PBE0-D3(BJ)//ωB97X-D3(BJ) run on intermediate of the gas-phase ligand exchange between VCl4 and Al(N(CH3)2)3 giving V(N(CH3)2)Cl3 and Al(N(CH3)2)2Cl, doublet, with both the old and the new bonds, off the path (remark: not checked against measurements) finished: ΔH(298 K) relative to separated reactants = -139.7 kJ/mol
rev-vdW-DF2 run on dmap adsorbed on Ni/Si-terminated NiSi(111) precovered with 10.4 O per nm², 1.54 nm² cell, dmap: 1-dimethylamino-2-propoxide (remark: the surface itself rearranges; the layer rearranges into a lower form than its reference; the layer has a lower arrangement that the search missed; may include a further rebuilding of the surface) finished: q_Bader(ads) = -0.76 e, work-function difference between the surface with and without the adsorbate = -1.63 eV, ω_max of the adsorbate (harmonic) = 3076 cm⁻¹
r2SCAN run on F-terminated Si(100)-(2×1) (one F per dimer atom), one impact of a neutral 25 eV Xe atom, incident along the normal, aimed at a point 0.1 Å from the highest Si atom, on a line that passes 0.59 Å from F 1.5 Å above the top and 0.10 Å from Si at the top, slab at 0 K (remark: not checked against measurements; one trajectory, not a mean) finished: energy of the relaxed post-impact slab and all outgoing species at rest, relative to the initial slab plus the isolated projectile = 6.74 eV
HSE06 on r2SCAN geometries run on amorphous indium gallium oxide with an atomic In:Ga ratio of 2:1, O atom (bonded to 2 In and 1 Ga; 2.53 Å from the defect) at interstitial H (charge -1; as H on metal; nearest metals In at 1.8 Å, In at 1.8 Å, Ga at 3.0 Å, Ga at 3.1 Å and In at 3.3 Å) (remark: such values missed their lab check; a learned potential made the glass; usually not the lowest form at this charge) finished: NQCC C_Q for ¹⁷O = 5.30 MHz
rev-vdW-DF2 run on reaction SiH2Cl2* → SiHCl2* + H* on Si-terminated MnP-type RhSi(011) (axes b < a < c) precovered with 8.8 Cl per nm², 1.58 nm² cell (remark: this method missed its lab check on clean surfaces' barriers; the layer rearranges into a higher form than its reference, and a lower one may exist; an adsorbed state may be short-lived) finished: E_a,rev (from separately adsorbed products) = 1.21 eV
r2SCAN run on amorphous In-Zn oxide (In:Zn = 1:5), O atom (bonded to 4 Zn; 3.20 Å from the defect) at an O vacancy (charge +2; the missing O was bonded to 2 In and 2 Zn; nearest metals Zn at 2.0 Å, In at 2.4 Å, Zn at 2.6 Å, In at 2.9 Å and Zn at 3.3 Å) (remark: such values missed their lab check; a learned potential made the glass) finished: NQCC C_Q for ¹⁷O = -1.45 MHz, quadrupolar asymmetry parameter η_Q = 0.86
B3LYP-D4/C-PCM run on third transition state in the aqueous cleavage of the Ge-N bond of Ge(OH)3-NHGeH3 (a cluster model of germanium oxynitride) by H2O2 (keeping its O-O bond), 3 further explicit waters, etchant at 1 mol/L, associative path; at this point: Ge-O breaks finished: Ge-N bond distance (bond to the leaving group) = 2.000 Å, magnitude of the unstable-mode frequency = 72 cm⁻¹
r2SCAN ΔSCF on r2SCAN+rVV10 geometries run on bare a-Al2O3, surface O atom (bonded to 2 Al, and to Al of the adsorbate; 0.2 Å above the adsorbate-free surface's top heavy atom) beside intact adsorbed AlCl3, coverage 0.90 per nm² (remark: its lab check passed, but had no case like this; one small patch, and a learned potential made the glass; partly dissociated, with a bond stretched by over 18%; a bond of the surface opens) finished: O 1s BE (vs. E_vac of the adsorbate-free surface, one-point calibration to experiment) = 537.22 eV, O 1s chemical shift referenced to the substrate's own O 1s line = 0.35 eV, O 1s CLS in the initial-state approximation, relative to the substrate peak = 0.23 eV, final-state (screening) contribution to the O 1s binding energy shift from the substrate line = 0.12 eV
transition-state theory on HSE06-D3(BJ)//r2SCAN+rVV10 run on non-crystalline AlOF, ligand transfer F* + B(CH3)3 → CH3* + BF(CH3)2, which hands CH3 to a top Al atom (originally bonded to 4 F and 2 O), 1.39 nm² cell (remark: r2SCAN+rVV10 missed its lab check on barriers; one site of one small amorphous model; the starting site has a lower form) finished: base-10 logarithm of the forward rate constant in s⁻¹ at 150 °C, with the adsorbed state as the initial state = -5.5, base-10 logarithm of the forward rate constant in s⁻¹ at 250 °C, with the adsorbed state as the initial state = -2.2, base-10 logarithm of the forward rate constant in s⁻¹ at 350 °C, with the adsorbed state as the initial state = 0.1
B3LYP-D4/C-PCM run on second intermediate in the aqueous cleavage of the Ge-O bond of Ge(OH)3-OH by H2O2 (keeping its O-O bond), 3 further explicit waters, etchant at 1 mol/L, associative path; at this point: adduct finished: Ge-O bond distance (bond to the leaving group) = 1.795 Å
HSE06 run on hexagonal La2O3, Ge_La–Al_La, charge 0, spin 1/2, about C1 symmetry, nucleus: Ge with 3 O at 1.80 to 1.83 Å, part of the defect and with the most spin (remark: this charge is never the stable one; the isotropic part lacks core polarization) finished: smallest-magnitude principal value of the ⁷³Ge hyperfine tensor = -536 MHz, principal HFCC A(⁷³Ge), intermediate in magnitude = -537 MHz, principal ⁷³Ge HFCC of greatest magnitude = -595 MHz
harmonic transition-state theory on rev-vdW-DF2 run on the reaction Ru(PhEt)(chd)* + O* → Ru(cyclo[C(CH2CH2)CHCHCHCHCH])(chd)* + OH* on Ru(10-15), PhEt: ethylbenzene, chd: 1,3-cyclohexadiene (remark: this method missed its lab check on barriers; a bond is so stretched that an adsorbate may be little more than its pieces) finished: log10 of the reverse reaction rate per site in s⁻¹ at unit coverages and 300 °C = 1.7
HSE06 run on monoclinic HfO2 (P21/c, no. 14), H_i–In_Hf, charge -1, spin 1/2, about C1 symmetry, nucleus: In with 7 O at 2.09 to 2.37 Å, part of the defect, 4.22 Å from the atom with the most spin (remark: this charge is never the stable one; the isotropic part lacks core polarization) finished: smallest-magnitude principal component of the indium-115 hyperfine interaction = 5.20 MHz, principal ¹¹⁵In hyperfine coupling constant of intermediate magnitude = 5.31 MHz, principal ¹¹⁵In hyperfine coupling constant of largest magnitude = 5.80 MHz
r2SCAN run on BaTiO3 (P4mm), tetragonal perovskite structure, in shear on (010) along [101], other stresses relaxed (remark: in r2SCAN the structure is unstable, or nearly so, even before it's strained; the structure may change to another form before the highest stress) finished: strain energy at 1.92% shear strain = -1.2 meV/atom, strain energy at 2.4% shear strain = -0.4 meV/atom, strain energy at 3.5% shear strain = 1.8 meV/atom, strain energy at 7% shear strain = 15.4 meV/atom, strain energy at 10.5% shear strain = 36.9 meV/atom, strain energy at 14% shear strain = 63.6 meV/atom
rev-vdW-DF2//r2SCAN+rVV10 run on diamond(100)-(2×1), with one H on each dimer atom, after adsorbing 15.8 O per nm², reaction O(g) → O(surface), 1.01 nm² cell (remark: r2SCAN+rVV10 missed its lab check on metals) finished: mean ΔE_rxn from zero up to this coverage = -4.76 eV
r2SCAN+rVV10 run on pristine Mo(110), band of the symmetric Mo-C stretch of CH2 bonded to C and three Mo (mixed with the skeletal bend at Mo bonded to C and 10 Mo; one mode per cell) at the reacting site after the step Et* → CH2=CH2* + H* (earlier: Et is adsorbed alone), 1.1 nm² cell (remark: not checked against measurements; the product may have lower forms) finished: per-cell infrared absorption intensity for light polarized normal to the surface = 0.0 km/mol
DD-RSH-CAM run on MgZn7Se8 (F-43m, no. 216), point defect Cd_Mg, an ordered alloy finished: nearest-neighbour Cd–Se distance, charge state 0 = 2.59 Å, off-center distance of the Cd dopant, charge state 0 = 0.02 Å
HSE06 on r2SCAN+rVV10 geometries run on one-layer CuInP2Se6 sheet adopting the CuInP2S6 structure, at +1% biaxial strain, relaxed from a polar start, dipole pointing up (remark: not checked against measurements) finished: calculated bandgap = 2.0 eV
PBE0-D3(BJ)/SMD//B3LYP-D4 run on the aqueous cleavage of the Si-Si bond of Si(SiH3)2(OH)-SiH3 (a cluster model of silicon) by water (helped by NH3), 3 further explicit waters, etchant at 1 mol/L, direct path with no adduct (remark: this method missed its lab check) finished: Gibbs energy of activation at 25 °C taken as the largest increase from the reactants or any preceding minimum = 60.9 kJ/mol, log10 k (Eyring, per bond, k in s⁻¹, 25 °C, 1 M etchant) = 2.1
r2SCAN run on S-doped AlP (F-43m, 6.25% of P sites substituted, 1.5×10²¹ cm⁻³), periodic array of neutral dopants, at the undoped r2SCAN lattice, no spin-orbit coupling (remark: not checked against measurements) finished: dopant scattering strength for electrons 0.00 eV from the band edge at scattering vector 1.15 Å⁻¹, as rms matrix element times cell volume = 42 eV Å³
PW6B95-D3(BJ)//ωB97X-D3(BJ) run on gaseous Co(SiClF2)Cl (remark: a ground state's spin is unsure) finished: doublet–quartet energy difference E(doublet) − E(quartet) = 25.1 kJ/mol
DD-PBE0 on HSE06 geometries run on c-In2O3, Zn_In–F_O, charge +1, spin 1/2, on the In site with 6 O at a mean 2.19 Å, about C1 symmetry, nucleus: O with 1 Zn at 2.05 Å and 3 In at 2.24 to 2.39 Å, 2.57 Å from the atom with the most spin finished: isotropic ¹⁷O HFCC = -43.6 MHz, uniaxial hyperfine constant b of the oxygen-17 nucleus (A∥ = a + 2b) = -65.9 MHz, oxygen-17 quadrupole coupling constant (QCC) = -7.62 MHz, integrated spin magnetization in the atom's Voronoi volume = 0.415 electrons
HSE06 run on missing O atom with 2 H atoms added, near the boundary of amorphous La2O3 on amorphous SiO2, 0.5 Å into the amorphous La2O3 from interface 1 (remark: one site in one model; a nearby site is lower; a lower state of another sort isn't counted; includes a wider rearrangement of the stack; a lower structure may be missing; the passivant doesn't stay bonded at the defect; an unsure charge correction; not checked against measurements) finished: E_bind(2 H) referenced to free atoms, positive for binding, at E_F = E_V of a-La2O3 = 10.95 eV, E_b relative to 2 free H atoms (positive if bound), E_F at midgap of a-La2O3 = 6.23 eV
binary-encounter-Bethe (BEB) theory on G0W0 levels//ωB97X-D3(BJ) run on gaseous SnCl3Br, name: bromotrichlorotin (remark: not checked against measurements) finished: peak position of the electron-impact ionization cross section = 66 eV